First-principles data

We ran DFT-r2SCAN on ZrMnPt6 (space group P4/mmm) and found that its saturation magnetization is 0.46 T and its spin polarization P at the Fermi energy is 2 %.

When BaPa2Se5 (space group I4/mcm) is calculated with r2SCAN+rVV10, the saturation magnetization is 0.11 T and the spin polarization P at the Fermi energy is 100 %.

We ran r2SCAN+U on RbCeF4 (space group Pnma) and found that its saturation magnetization is 0.12 T.

We ran DFT-r2SCAN on VMn3Rh4 (space group Pmmm) and found that its saturation magnetization is 1.48 T and its spin polarization P at the Fermi energy is 57 %.